First-principles data

- Zn2SnO4 (P4122) with W on 6.25% of the Zn sites (1.5×10²¹ cm⁻³), periodic array of neutral dopants, site beside 6 O, at the undoped r2SCAN lattice, site symmetry 2, no spin-orbit coupling: LAK on r2SCAN geometries (remark: the same calculation in HSE06 missed its lab check) EF relative to the VB edge 3.668 eV, doping-induced increase in optical bandgap 1.389 eV, optical m* for n-type carriers 0.482 m₀, ωp (unscreened) 2.10 eV